DFT results

According to HSE06, a B-site vacancy (V$_\text{B}$) in BN (F$\bar{4}$3m, cubic) (most stable configuration of each charge state) (remark: not checked against measurements) has a transition level above the valence band top at a hydrostatic volume change of -1.5% (0/-1) of 2.284 eV, a transition level above the valence band top at a hydrostatic volume change of +1.5% (0/-1) of 2.259 eV, a transition level above the valence band top at -2% biaxial strain in the (001) plane in the most favourable orientation (0/-1) of 2.095 eV, a transition level above the valence band top at +2% biaxial strain in the (001) plane in the most favourable orientation (0/-1) of 1.999 eV, a transition level above the valence band top at -1% strain under uniaxial stress along [110] in the most favourable orientation (0/-1) of 2.201 eV and a transition level above the valence band top at +1% strain under uniaxial stress along [110] in the most favourable orientation (0/-1) of 2.162 eV.
At the HSE06 level, an Ir dopant on an In site (Ir$_\text{In}$) in bixbyite In$_{2}$O$_{3}$ (most stable configuration of each charge state) (remark: the supercell may bias an open shell's anisotropy; not checked against measurements) shows a transition level above the valence band top at a hydrostatic volume change of -1.5% (+2/+1) of 1.103 eV, a transition level above the valence band top at a hydrostatic volume change of +1.5% (+2/+1) of 1.183 eV, a transition level above the valence band top at -2% biaxial strain in the (001) plane in the most favourable orientation (+2/+1) of 1.050 eV, a transition level above the valence band top at +2% biaxial strain in the (001) plane in the most favourable orientation (+2/+1) of 1.205 eV, a transition level above the valence band top at -1% strain under uniaxial stress along [110] in the most favourable orientation (+2/+1) of 1.141 eV and a transition level above the valence band top at +1% strain under uniaxial stress along [110] in the most favourable orientation (+2/+1) of 1.163 eV.
According to HSE06, Ga on C's site in C (Fd-3m) (in its lowest form at each charge) has a transition level above the valence band top at a hydrostatic volume change of -1.5% (0/-1) of 1.010 eV, a transition level above the valence band top at a hydrostatic volume change of +1.5% (0/-1) of 1.001 eV, a transition level above the valence band top at -2% biaxial strain in the (001) plane in the most favourable orientation (0/-1) of 0.955 eV, a transition level above the valence band top at +2% biaxial strain in the (001) plane in the most favourable orientation (0/-1) of 0.810 eV, a transition level above the valence band top at -1% strain under uniaxial stress along [110] in the most favourable orientation (0/-1) of 1.007 eV and a transition level above the valence band top at +1% strain under uniaxial stress along [110] in the most favourable orientation (0/-1) of 0.972 eV.
According to HSE06, interstitial Ti in monoclinic HfO2 (P21/c) (in its lowest form at each charge) (remark: the supercell may bias an open shell's anisotropy; not checked against measurements) has a transition level above the valence band top at a hydrostatic volume change of -1.5% (+4/+3) of 2.119 eV, a transition level above the valence band top at a hydrostatic volume change of +1.5% (+4/+3) of 2.297 eV, a transition level above the valence band top at -2% biaxial strain in the (001) plane (+4/+3) of 2.127 eV, a transition level above the valence band top at +2% biaxial strain in the (001) plane (+4/+3) of 2.346 eV, a transition level above the valence band top at -1% strain under uniaxial stress along [100] (+4/+3) of 2.155 eV and a transition level above the valence band top at +1% strain under uniaxial stress along [100] (+4/+3) of 2.243 eV.
At the HSE06 level, the Mg–vacancy complex (Mg$_\text{Al}$–V$_\text{Al}$) in wurtzite AlN (P6$_{3}$mc, hexagonal) (most stable configuration of each charge state) (remark: the spin is unsure; its two charges lie on unlike sites or axes; not checked against measurements) shows a transition level above the valence band top at a hydrostatic volume change of -1.5% (0/-1) of 1.454 eV, a transition level above the valence band top at a hydrostatic volume change of +1.5% (0/-1) of 1.526 eV, a transition level above the valence band top at -2% biaxial strain in the (001) plane (0/-1) of 1.567 eV, a transition level above the valence band top at +2% biaxial strain in the (001) plane (0/-1) of 1.380 eV, a transition level above the valence band top at -1% strain under uniaxial stress along [100] in the most favourable orientation (0/-1) of 1.512 eV and a transition level above the valence band top at +1% strain under uniaxial stress along [100] in the most favourable orientation (0/-1) of 1.470 eV.
According to HSE06, O on P's site next to P on In's site in zinc-blende InP (F-43m) (in its lowest form at each charge) has a transition level above the valence band top at a hydrostatic volume change of -1.5% (+3/+1) of 0.099 eV, a transition level above the valence band top at a hydrostatic volume change of +1.5% (+3/+1) of 0.297 eV, a transition level above the valence band top at -2% biaxial strain in the (001) plane in the most favourable orientation (+3/+1) of 0.011 eV, a transition level above the valence band top at +2% biaxial strain in the (001) plane in the most favourable orientation (+3/+1) of 0.200 eV, a transition level above the valence band top at -1% strain under uniaxial stress along [110] in the most favourable orientation (+3/+1) of 0.094 eV and a transition level above the valence band top at +1% strain under uniaxial stress along [110] in the most favourable orientation (+3/+1) of 0.174 eV.
At the HSE06 level, Cu on Si's site in 3C-SiC (F-43m) (in its lowest form at each charge) (remark: the spin is unsure; not checked against measurements) shows a transition level above the valence band top at a hydrostatic volume change of -1.5% (+1/0) of 0.186 eV, a transition level above the valence band top at a hydrostatic volume change of +1.5% (+1/0) of 0.168 eV, a transition level above the valence band top at -2% biaxial strain in the (001) plane in the most favourable orientation (+1/0) of 0.183 eV, a transition level above the valence band top at +2% biaxial strain in the (001) plane in the most favourable orientation (+1/0) of 0.095 eV, a transition level above the valence band top at -1% strain under uniaxial stress along [110] in the most favourable orientation (+1/0) of 0.156 eV and a transition level above the valence band top at +1% strain under uniaxial stress along [110] in the most favourable orientation (+1/0) of 0.156 eV.
At the HSE06 level, the vacancy–H complex (V$_\text{Mg}$–H$_\text{i}$) in periclase (MgO) (most stable configuration of each charge state) (remark: the supercell may bias an open shell's anisotropy; not checked against measurements) shows a transition level above the valence band top at a hydrostatic volume change of -1.5% (0/-1) of 0.735 eV, a transition level above the valence band top at a hydrostatic volume change of +1.5% (0/-1) of 0.717 eV, a transition level above the valence band top at -2% biaxial strain in the (001) plane in the most favourable orientation (0/-1) of 0.703 eV, a transition level above the valence band top at +2% biaxial strain in the (001) plane in the most favourable orientation (0/-1) of 0.700 eV, a transition level above the valence band top at -1% strain under uniaxial stress along [110] in the most favourable orientation (0/-1) of 0.704 eV and a transition level above the valence band top at +1% strain under uniaxial stress along [110] in the most favourable orientation (0/-1) of 0.683 eV.